Simulation summary

At the WC level, the (001) surface of BaPd4Ge4 in I4/m (9.5 Å film) (remark: doubtful: it includes the strain energy of another functional's geometry) shows a surface energy of 0.79 J m⁻².
According to DFT (PBEsol), the (001) surface plane of tetragonal SnTaTi in I4/mmm, No. 139 (7.3 Å film) has a surface energy of 0.99 J m⁻².
According to DFT (PBEsol), the (100) surface plane of tetragonal MgBa2S2I2 in I4/mmm, No. 139 (7.4 Å film) has a surface energy of 0.48 J m⁻².
At the vdW-DF-cx level, the (010) surface of MoRuAl4 in Cmmm (12.7 Å film) (remark: doubtful: it includes the strain energy of another functional's geometry) shows a surface energy of 1.36 J m⁻².
According to PET-MAD-S 1.6 (machine-learned potential), the (110) surface of ScPt2In in Fm-3m (9.2 Å film) has a surface energy of 1.04 J m⁻².
According to DFT (PBEsol), the (101) surface plane of tetragonal Al5Rh4Ru in P4/mmm, No. 123 (8.7 Å film) has a surface energy of 2.96 J m⁻².
According to PET-OMat-S (machine-learned potential), the (100) surface of Cs2PdI2Cl4 in I4/mmm (16.1 Å film) has a surface energy of 0.08 J m⁻².
At the DFT (PBEsol) level, the (110) surface plane of tetragonal MgGeN2 in I-42d, No. 122 (6.6 Å film) shows a surface energy of 1.86 J m⁻².
According to DFT (r2SCAN), the (010) surface plane of orthorhombic Pb4SrSe5 in Immm, No. 71 (6.1 Å film) has a surface energy of 0.21 J m⁻².
At the MS1 level, the (001) surface plane of tetragonal Pd4Cr in I4/m, No. 87 (3.9 Å film) (remark: not the ground state; doubtful: it includes the strain energy of another functional's geometry) shows a surface energy of 1.76 J m⁻².
At the DFT (PBEsol) level, the (010) surface plane of monoclinic ZnCd2PbSe4 in Cm, No. 8 (8.5 Å film) shows a surface energy of 0.20 J m⁻².
According to DFT (PBEsol), the (100) surface plane of monoclinic Pd5Pt in C2/m, No. 12 (9.0 Å film) has a surface energy of 1.70 J m⁻².